{"compound": "amorphous gallium zinc oxide with an atomic Ga:Zn ratio of 5:1", "system": "Ga atom (with a share of the trapped electrons; neighbours O at 1.88, 1.91 and 1.96 Å; nearest metal Zn at 2.36 Å; 3.47 Å from the defect) at interstitial H (charge -1; as a hydroxyl; nearest metals Zn at 2.2 Å, Ga at 2.6 Å, Ga at 2.7 Å, Ga at 2.8 Å and Ga at 2.9 Å)", "method": "r2SCAN", "remark": "not checked against measurements; a learned potential made the glass; metals trap two of the electrons; includes a lasting rearrangement of the glass; without the cell's charged background, about 0.2 eV higher per unit of positive charge; with the core hole its sign may differ", "initial-state Ga 1s binding-energy shift (relative to its element's mean in the defect-free film) [eV]": -0.22, "initial-state Ga 1s binding-energy shift (relative to the same atom without the defect) [eV]": -0.44}